Computed values

Crystal	Symmetry	System	Functional	min. optical phonon freq. at Γ (imag. as negative) [1/cm]
SrScC4	C2/m, no. 12	-	DFT-PBEsol	130.4
Sc3YIn2Ga3As9	P31m, no. 157	-	MACE-MPA-0 (machine-learned potential)	46.39
CoFe2Ni	Pmm2	-	MACE-MPA-0 (machine-learned potential)	128.2
Al2NP	P3m1, no. 156	+4.5% shear strain between [0001] and [1-100]	DFT (LDA)	146.5
K2BaGeO4	I-4, no. 82	-	SevenNet-0 (machine-learned potential)	55.56
tetragonal tungsten disilicide	I4/mmm, no. 139	-0.75% uniaxial strain along [100]	optB88-vdW	243.6
TiNiSi2	P4/mmm, no. 123	+3% biaxial strain in the (001) plane, other dimensions held	PET-OMat-S (machine-learned potential)	40.83
TiO2 (titania)	P4_2/nmc, no. 137	at 8 GPa	PET-MAD-S 1.6 (machine-learned potential)	-96.51
WO3 (tungstic oxide)	Pm-3m, no. 221	-	PET-MAD-S 1.6 (machine-learned potential)	-251.2
ScInN2	P4/mmm, no. 123	-1% uniaxial strain along [110]	DFT-PBEsol	146.3
beta-TaNO	P21/c	-	DFT-PBE	124.5
Sc2O3 (scandium(III) oxide)	R-3c, no. 167	-2% uniaxial strain along [1-100]	rigid-ion Morse (force field)	260.4
wurtzite aluminum arsenide	-	+3% biaxial strain in the (0001) plane, other dimensions held	DFT (LDA)	71.68
In3P2As	I-4m2, no. 119	-	DFT (LDA)	54.46
α-tin	-	+1.6% uniaxial strain along [001]	GFN1-xTB (tight binding)	212.5
SnGe	P6_3mc, no. 186	-	DFT-PBE	34.83
TaRhIrCo	Pmmm, no. 47	-	PET-OMat-S (machine-learned potential)	119.8
K3As5O9	P31m	-	SevenNet-l3i5 (machine-learned potential)	42.12
cubic potassium antimonide	Fm-3m, no. 225	at 2 GPa	DFT (r2SCAN)	79.20
TaCd3	Pm-3m, no. 221	-	DFT-PBE	103.3
Cs2SiF6 (caesium hexafluorosilicate)	Fm-3m, no. 225	at 10 GPa	DFT-PBE	99.15
zincblende indium(III) phosphide	-	-1.5% uniaxial strain along [110], other dimensions held	DFT-PBEsol	299.8
PtAl	P-6m2	-	PET-OMat-S (machine-learned potential)	191.6
Fe2Co5Ni3	P3m1, no. 156	-	SevenNet-0 (machine-learned potential)	29.95